Simulation summary

Within r²SCAN+rVV10, C14H18Cl4MoN2 (#12) is found to have a B/G ratio of 2.06, a vl of 3.50 km/s, a transverse sound velocity of 1.90 km/s, a mean sound speed of 2.12 km/s, a Debye temperature of 289 K and a minimum lattice thermal conductivity κ_min of 0.85 W/m·K.
S1 Se1 W1 (#164) was studied in r²SCAN+rVV10, where its B/G ratio equals 1.39, its vl equals 3.61 km/s, its transverse sound velocity equals 2.19 km/s, its mean sound speed equals 2.42 km/s, its Debye temperature equals 268 K and its minimum lattice thermal conductivity κ_min equals 0.62 W/m·K.
Ni2 Rh2 Si4 Y3 (#71) was studied in DFT (r2SCAN) (remark: metallic, and in good metals electrons carry most of the heat), where its B/G ratio equals 1.98, its vl equals 6.13 km/s, its transverse sound velocity equals 3.37 km/s, its mean sound speed equals 3.76 km/s, its Debye temperature equals 433 K and its minimum lattice thermal conductivity κ_min equals 1.1 W/m·K.
As1 Ca1 Fe2 P1 (#107) was studied in DFT (r2SCAN) (remark: metallic, and in good metals electrons carry most of the heat), where its B/G ratio equals 1.94, its vl equals 4.58 km/s, its transverse sound velocity equals 2.53 km/s, its mean sound speed equals 2.82 km/s, its Debye temperature equals 324 K and its minimum lattice thermal conductivity κ_min equals 0.80 W/m·K.